At the DFT (PBE) level, SrGaGeH in P3m1 (biaxially strained by +2% in the (10-10) plane, cell otherwise fixed) shows a softest optical mode frequency at q = 0 (negative if unstable) of 97.98 1/cm.

At the DFT (PBE) level, Cr3AuZn2 in P-3m1 shows an average DOS within approximately ±0.2 eV of the Fermi level of 0.826 states/eV per atom, a spin polarization ratio near the Fermi energy of 27.94 % and a largest local spin magnetic moment μ_spin of 3.254 μ_B.